First-principles data

| Formula | Symmetry | Functional | Spontaneous polarisation [μC/cm²] | measured |
|---|---|---|---|---|
| RbCu2I3 | Cmcm | r2SCAN+rVV10, at 0 K, by one route | 0 | - |
| In5CuK4Se10 | I-4 | r2SCAN+rVV10, at 0 K, by one route | 0 | - |
| RbGeF3 | Pna21 | r2SCAN, at 0 K, by one route | 28.5 | - |
| TiRbF5 | Imma | r2SCAN, at 0 K, by one route | 0 | - |
| LiMnF3 | Pc | r2SCAN+U, at 0 K, by one route | 34.9 | - |
| Ti5Zn3Mg2O15 | Cc | r2SCAN+U, at 0 K, by one route | 97.2 | - |
| Cd2FeNbO6 | R3 | r2SCAN+U, at 0 K, by one route | 48.0 | - |
| TiZnBi2O6 | Pc | r2SCAN, at 0 K, by one route | 142.8 | - |
| VLiO3 | R3c | r2SCAN, at 0 K, by one route | 132.8 | - |
| SnTi6Pb2Sr3O18 | Amm2 | r2SCAN, at 0 K, by one route | 110.1 | - |
| rhombohedral FeBiO3 | - | r2SCAN+U, at 0 K, by one route | 103.8 | spontaneous polarisation 100 μC/cm² (distorted perovskite, approximate) |
| Sn5P12S5 | P21 | r2SCAN+rVV10, at 0 K, by one route | 34.3 | - |